DFT results

DFT (LDA) predicts that B19 WIr (Pmma) (shear strain of +3.38% between the [001] and [100] directions) has a density of states within about 0.2 eV of the Fermi level of 0.570 states/eV per atom and a mean Fermi velocity of 5.643 10⁵ m/s.

DFT (r2SCAN) gives rhombohedral LaFeO3 (R-3c) (+1% uniaxial strain along [11-20]) a density of 6.568 g/cm³, a mean distance to the nearest neighbour of 2.090 Å and a mean transverse strain of -0.248 %. When unstrained LaFeO3 (orthorhombic perovskite, Pbnm setting, Pnma) is measured, the density is 6.656 g/cm³ (X-ray density).